DFT results

[DFT (r2SCAN)] GaIn5P2As4 (P3m1, trigonal): cell length a = 4.221 angstrom, lattice parameter c = 20.71 angstrom
[DFT (r2SCAN)] PbZrO3 (P21/c), (010) surface, 11.1 Å film: surface energy γ = 0.9 J/m²
[MACE-MPA-0 (machine-learned potential)] GdBi2O4Cl (P4/mmm), S substituting for O, 1 in 16: energy of substitution = 3.6 eV
[r2SCAN+rVV10] Bi2Sn4P (R-3m, rhombohedral) (remark: doubtful: it includes the strain energy of another functional's geometry): heat of formation = 0.1 eV/atom